[r²SCAN] c-Si, substitutional Zn neighboring substitutional Se: (+/0) donor level above the valence band = -0.07 eV
[r2SCAN+rVV10 with HSE06 band edges] Ag2InGaTe4 [I-4], Ga vacancy (remark: further charges may be stable): zero-phonon transition energy for hole capture by the q = -3 defect = 0.69 eV, reorganisation energy λ for hole capture by a centre of charge -3 = 0.05 eV, luminescence peak if a centre of charge -3 captures a hole radiatively = 0.63 eV, emission bandwidth at 300 K for hole capture by a center of charge -3 = 0.12 eV
[r2SCAN with HSE06 band edges] SrAgAsO4 [#63], O vacancy, Wyckoff position 8f (0, 0.25, 0.56), chemical potentials set by the host's decomposition products (remark: further charges may be stable): E_form at the VBM (q = 0) = 1.76 eV
[r2SCAN+rVV10] K2NaInSb2 [#64], (110) face, terminated by K over Sb and Na, from the bulk band edges: ionization potential = 3.78 eV
[r2SCAN with HSE06 band edges] Ga5As3S3 [#25], As-on-Ga antisite defect, at (0, 0, 0) on Wyckoff site 1a, growth optimized to form this defect (remark: further charges may be stable): formation energy (EF = Eg/2) = 1.75 eV
[HSE06] C8H7NdO9 [#2], (011) face, terminated by H over half a plane of H and O, from the bulk band edges (remark: 4f levels left out): electron affinity (EA) = 1.35 eV
[r²SCAN] α-Ga2O3 [R-3c], (0001) surface, ending in Ga over 3 O, from the bulk band edges: ionization potential = 7.03 eV
[r²SCAN] Ba4BiO6 [#167], (11-20) face, terminated by Ba2O2 over Ba: mean in-plane tensile surface stress = 0.1 N/m
[HSE06] K2NiF4-type Ca2GeO4, (001) face, terminated by O over Ca, from the bulk band edges: electron affinity (EA) = 0.24 eV
[HSE06] C8H4O4Sn [#5], (20-1) face, terminated by H (out of HC) over HO (out of HCO), C, C (out of HCO), C (out of HC) and C, from the bulk band edges: electron affinity (EA) = 3.26 eV
[r²SCAN] SrIrP [#198], (111) face, terminated by half a plane of Sr over P: work function Φ = 3.51 eV
[r²SCAN] Sr2YNbO6 [P21/c], Nb and Y on each other's sites, charge: 0: formation energy of a close antisite pair = 1.52 eV
[r²SCAN] RuIrO4 [#109], (101) face, terminated by O over RuO2, O and Ir and, on the other side, terminated by Ru over O and IrO2: surface energy averaged over both terminations = 2.37 J/m^2, tensile surface stress averaged over both faces and all in-plane directions = -0.4 N/m
[r²SCAN] Zr2InN0.5C0.5 [#194], random alloy: average nearest-neighbor distance d(Zr–N) = 2.28 Å, average nearest-neighbor distance d(Zr–C) = 2.29 Å
[r2SCAN with HSE06 band edges] CdBeS2 [#122], Be vacancy: ZPL of the conduction-band-to-defect transition (initial charge state -1) = 2.05 eV, Franck–Condon relaxation energy on electron trapping by the -1 charge state = 0.48 eV, average phonon energy for electron capture in charge state -1 = 36 meV, lower bound on the Huang–Rhys factor S for electron capture in charge state -1 = 13.4, classical electron capture barrier for charge state -1 = 1.26 eV, vertical emission energy for radiative electron capture by the -1 state = 1.56 eV
[r2SCAN+rVV10 with HSE06 band edges] zincblende MgTe, native Mg interstitial, in the growth environment that most promotes this defect (remark: further charges may be stable): E_form at the VBM (q = +2) = -2.52 eV, E_form at the VBM (q = +1) = -0.04 eV, E_form at the VBM (q = 0) = 2.72 eV
[r2SCAN+rVV10] Zn5Te4Se [#156], (11-20) face, terminated by Zn5Te4Se over Zn5Te4Se, from the bulk band edges: electron affinity (EA) = 4.19 eV
[r2SCAN+rVV10] PbSnTe2 [#123], (110) face, terminated by PbSnTe2 over PbSnTe2, from the bulk band edges: electron affinity (EA) = 3.90 eV
[r2SCAN with HSE06 band edges] Li4Ca(BO3)2 [#58], B vacancy: zero-phonon transition energy for hole capture by the q = -2 defect = 3.50 eV, reorganisation energy λ for hole capture by a centre of charge -2 = 2.41 eV, mean energy of the phonons coupled to hole capture by a centre of charge -2 = 22 meV, lower bound on the electron–phonon coupling strength (Huang–Rhys S) for hole capture at defect charge -2 = 109.0, classical nonradiative hole-trapping barrier (defect charge -2 before capture) = 0.12 eV, luminescence peak if a centre of charge -2 captures a hole radiatively = 1.09 eV
[HSE06] hexagonal elpasolite Cs2NaAlF6, (0001) face, terminated by half a plane of Na over CsF3, from the bulk band edges: ionization potential = 6.73 eV
[HSE06] Rb2S2 [P-62m], interstitial H (remark: further charges may be stable): (+/-) transition level above the valence band = 0.99 eV, (+/-) transition level below the conduction band = 1.69 eV
[r²SCAN] AgBS2 [#122], (110) face, terminated by S over AgB, from the bulk band edges: electron affinity (EA) = 3.34 eV
[HSE06] wurtzite GaN, native Ga interstitial neighboring As on the N site: magnetic moment (q = +3) = 0 Bohr magnetons, magnetic moment (q = +1) = 0 Bohr magnetons
[r2SCAN+rVV10 with HSE06 band edges] CsNaTe [#129], Cs-on-Na antisite defect, in the growth environment that most promotes this defect: E_form at the VBM (q = +1) = 0.66 eV, E_form at the VBM (q = 0) = 0.84 eV